Calculated properties

| Crystal | System | Theory | Remark | Absolute IR intensity A per cell (E-field perpendicular to the surface) [km/mol] |
|---|---|---|---|---|
| α-cristobalite SiO2(101) with 4.9 single silanols per nm² | band of the rock of CH3 bonded to N (mixed with the C-C stretch of CH bonded to two C and Hf; the 2nd highest in wavenumber of 3 such; 3 modes per cell) at the reacting site after the step O-H* + HfCp(NMe2)3 → O-Hf(C5H5)(NMe2)2* + HNMe2, 1.6 nm² cell | PBEsol | not checked against measurements; the product may have lower forms | 87 |
| H/Si(001)-(2×1) | band of the rock of SiH2 bonded to two Si (mixed with the rock of GeH2 bonded to two Si; one mode per cell) at the reacting site before the step H* + H* → H2(g) (with both atoms from the first of two neighbouring top atoms that aren't dimerised (SiH-H and GeH-H); each site atom also has an outer H), 2.4 nm² cell | rev-vdW-DF2 | not checked against measurements; less sure, as it couples to atoms that were held | 0.1 |
| (0001) surface of β-Si3N4 bearing 6.0 NH2 and 6.0 NH per square nanometer | band of the N-H stretch of weakly hydrogen-bonded NH2 bonded to Si (one mode per cell) at the reacting site after the step N-HfCl3* + NH3 → N-HfCl2(NH2)* + HCl (earlier: HfCl4 binds at N-H and loses Cl as HCl), 1.5 nm² cell | r2SCAN+rVV10 | not checked against measurements; the product may have lower forms | 9.2 |
| clean alpha-Al2O3 (0001) | band of the antisymmetric C-H stretch of CH3 bonded to N (one mode per cell) at the reacting site after the step SiMe3(NMe2) → SiMe3* + NMe2*, 1.4 nm² cell | rev-vdW-DF2 | not checked against measurements; the product may have lower forms | 4.6 |